- Cu in place of one Si atom 2.6 Å below the Si-terminated MnP-type RhSi(011) surface, axes b < a < c: BEEF-vdW on rescaled rev-vdW-DF2 geometries (remark: the same calculation in rev-vdW-DF2 missed its lab check on pure metals) substitution energy (Cu taken from solid Cu, Si returned to solid Si) 2.37 eV, segregation energy (from the like site 4.2 Å deep, negative if this site is favored) 0.05 eV
- Ru substituting for one Ir atom in the first layer of the Ir(111) surface: r2SCAN+rVV10 on rescaled rev-vdW-DF2 geometries (remark: the same calculation in rev-vdW-DF2 missed its lab check on pure metals) substitution energy (Ru taken from solid Ru, Ir returned to solid Ir) 0.09 eV, segregation energy (from the like site 4.4 Å deep, negative if this site is favored) 0.28 eV